First-principles data

Task: estimate the r²SCAN+rVV10+SOC result for MgPbF6 (space group Fm-3m) (remark: doubtful).
Answer: harmonic mean of the directional hole effective masses 2.988 m_e

Q: What does rVV10 give for orthorhombic CuSiO3 (space group Pmma) (-1% biaxial strain in the (001) plane) (remark: not the ground state; without LO-TO splitting)?
A: The highest phonon wavenumber at q = 0 (without LO–TO splitting) is 1018 cm-1.

Task: estimate the SevenNet-0 (machine-learned potential) result for tetragonal intermetallic PdIn6 (space group P4/mmm).
Answer: formation energy per atom -0.17 eV/atom

Task: estimate the PET-OMAD-S (machine-learned potential) result for trigonal TiSb2Rh9 (space group P-3m1).
Answer: volume per atom 14.5 Å³/atom